{"compound": "Cd5ZnSe2Te4", "space_group": "P3m1", "method": "r²SCAN+SOC", "m_e* [m0]": 0.09}
{"compound": "CuAg4NCl2", "space_group": "Immm, No. 71", "method": "hybrid DFT (HSE06)", "calculated minimum direct band gap [eV]": 2.428}
{"compound": "BeCs4Sb2", "space_group": "R-3m, No. 166", "method": "SG4", "average volume per atom [Å³/atom]": 48.6}
{"compound": "AlMg2NaS4", "space_group": "I-42m, No. 121", "system": "+2.4% biaxial strain in the (100) plane", "method": "r²SCAN+D3(BJ)", "calculated minimum direct band gap [eV]": 4.095}